| compound | space group | system | observed | theory | remark | surface energy [J/m²] |
|---|---|---|---|---|---|---|
| PdNiSi2 | P21/m | (010) facet, 6.8 Å slab | - | LDA | doubtful: it includes the strain energy of another functional's geometry | 1.83 |
| InAlPAs | R3m | (11-20) facet, 10.3 Å slab | - | SevenNet-l3i5 (machine-learned potential) | - | 0.50 |
| In2GaN2As | P3m1 | (11-20) surface, 3.6 Å film | - | PET-MAD-S 1.6 (machine-learned potential) | - | 0.31 |
| C40 TaSi2 | P6222 | (0001) surface, 6.6 Å film | - | GGA-PBE | - | 2.33 |
| PdAu | P4/nmm | (100) facet, 5.7 Å slab | - | EAM (force field) | - | 1.36 |
| FeCu4Al5 | C2/m | (010) surface, 8.0 Å film | - | EAM (force field) | - | 1.15 |
| ordered TiGe0.5Si1.5 | C2 | (100) facet, 4.2 Å slab | - | r²SCAN | doubtful: it includes the strain energy of another functional's geometry | 1.51 |
| Fe4Ni | I4/m | (110) surface, 13.5 Å film | - | GGA-PBE | - | 2.61 |
| monoclinic ZrO2 | P21/c | (010) surface, 5.2 Å film | ZrO2 (monoclinic, P21/c): mean surface energy = 1.9 J/m² (surface enthalpy, derived from calorimetric data) | PET-OMAD-S (machine-learned potential) | - | 2.40 |
| epsilon-TiH2 | - | (101) facet, 5.0 Å slab | - | PET-OMAD-S (machine-learned potential) | - | 1.40 |
| NbRu2Al | P4/mmm | (110) surface, 8.7 Å film | - | GGA-PBEsol | doubtful: it includes the strain energy of another functional's geometry | 2.48 |
| TiO2(B) | C2/m | (001) surface, 18.8 Å film | TiO2 (rutile, P42/mnm): mean surface energy = 2.2 J/m² (surface enthalpy) | GGA-PBEsol | - | 0.56 |
| CuInAl | F-43m | (110) surface, 10.8 Å film | - | GGA-PBE | - | 0.82 |
| rock-salt TiN | Fm-3m | (110) facet, 4.5 Å slab | - | LDA | - | 3.47 |
| SrNi2As2 | I4/mmm | (101) facet, 7.6 Å slab | - | PET-OMat-S (machine-learned potential) | - | 0.60 |
| MnNi2Al | Fm-3m | (110) surface, 6.1 Å film | - | GGA-PBEsol | - | 2.03 |
| RuCoNiGe6 | Imm2 | (110) facet, 13.1 Å slab | - | GGA-PBEsol | - | 0.96 |
| TaNb2P3 | Cc | (010) facet, 7.0 Å slab | - | WC | doubtful: it includes the strain energy of another functional's geometry | 2.65 |
| Heusler FeCo2Si | - | (110) facet, 5.9 Å slab | - | GGA-PBE | doubtful: it includes the strain energy of another functional's geometry | 1.91 |
| Mo3Ge2Si4 | C2/m | (001) facet, 18.6 Å slab | - | GGA-PBE | - | 1.74 |
| ordered NiGe0.5Si0.5 | Pmm2 | (110) facet, 6.8 Å slab | - | GGA-PBE | doubtful: it includes the strain energy of another functional's geometry | 0.86 |
| FeCoNi | C2/m | (100) facet, 17.8 Å slab | - | MEAM (force field) | - | 1.79 |
| fluorite-type PtSn2 | - | (111) facet, 3.8 Å slab | - | GGA-PBEsol | doubtful: it includes the strain energy of another functional's geometry | 0.73 |
| rock-salt BaSe | - | (001) facet, 13.1 Å slab | - | WC | doubtful: it includes the strain energy of another functional's geometry | 0.32 |